Formula; Space group; Theory; Result
WMoNiB2; Imm2; r²SCAN; "field gradient Vzz (Ni) 3.05 ×10²¹ V/m²; field gradient's asymmetry (Ni) 0.72; quadrupole coupling size (Ni) 11.9 MHz; highest NQR line (Ni) 6.47 MHz; field gradient Vzz (B) 0.49 ×10²¹ V/m²; field gradient's asymmetry (B) 0.55"
Ba2LaZnSe5; No. 36; r2SCAN+rVV10; "electron mass (along b) 5.8 m_e; electron mass (along c) 8.3 m_e; electron mass (along a) 15 m_e"
Rb2Te2; Pbam; r2SCAN+rVV10; "elastic constant (C11) 25.7 GPa; elastic constant (C12) 9.4 GPa; elastic constant (C13) 10.9 GPa; elastic constant (C22) 29.9 GPa; elastic constant (C23) 11.9 GPa; elastic constant (C33) 37.6 GPa"
Sc3TiO6; P-1; r2SCAN+U; "elastic constant (C44) 68.4 GPa; elastic constant (C55) 75.1 GPa; elastic constant (C66) 79.4 GPa; elastic constant (C14) -11.3 GPa; elastic constant (C15) -2.6 GPa; elastic constant (C16) 9.4 GPa"
VTeSe; No. 2; r2SCAN+rVV10; "nearest neighbours (V–Se) 2.42 Å; nearest neighbours (V–Te) 2.67 Å"
K2LiPO4; No. 12; r2SCAN shifted to the HSE06 gap; "onset of direct absorption at 1 per μm 8.15 eV; computed onset above band gap 1.38 eV; onset of direct absorption at 10 per μm 8.60 eV; direct absorption at 589 nm 0.00 per μm; efficiency of an ideal solar cell 0.5 μm thick by direct absorption 0.0 %"
TiAg3Au6; No. 11; r²SCAN; "mean Bader charge (Ti) 1.49 e; mean Bader charge (Ag) 0.21 e; mean Bader charge (Au) -0.35 e"
SbS2; No. 12; r2SCAN+rVV10; "electron mass (along b) 0.26 m_e; electron mass (at 3° from a) 0.83 m_e; electron mass (at 3° from the normal to the ab plane) 1.6 m_e"
C16H14CuIN2S3; No. 2; r2SCAN+rVV10; "mean Bader basin volume (N) 13.3 Å³; mean Bader basin volume (H) 6.3 Å³; mean Bader basin volume (Cu) 14.7 Å³; mean Bader basin volume (C) 10.4 Å³; mean Bader basin volume (S) 25.9 Å³; mean Bader basin volume (I) 49.0 Å³"
La2ZnFeO6; R-3; r2SCAN+U; volume 12.0 Å³/atom
Li2PdRhF8; No. 65; HSE06; computed band gap 1.94 eV
Al2Si2O5(OH)4; Cc; r2SCAN+rVV10; "electrons per atom (filled shells, Al 3p) 0.7; band centre from the valence band top (filled shells, Al 3p) -3.70 eV; electrons per atom (filled shells, H 1s) 0.3; band centre from the valence band top (filled shells, H 1s) -5.57 eV; electrons per atom (filled shells, Si 3p) 0.9; band centre from the valence band top (filled shells, Si 3p) -5.08 eV"
Pd8InBi2; No. 71; r²SCAN; "nearest neighbours (Pd–Bi) 2.79 Å; nearest neighbours (Pd–In) 2.80 Å; nearest neighbours (Pd–Pd) 2.81 Å"
La2Mg3Zn3Ge3; No. 189; r²SCAN; "electrons per atom (filled shells, Ge 4s) 1.5; band centre from the Fermi level (filled shells, Ge 4s) -8.93 eV; electrons per atom (filled shells, Ge 4p) 3.8; band centre from the Fermi level (filled shells, Ge 4p) -2.72 eV"
Ru2NbAl; No. 123; r²SCAN; "interband ε2 (3 eV) 30; interband ε2 (5 eV) 12"
Mg7FeSi4O16; No. 2; HSE06; computed least direct gap 4.07 eV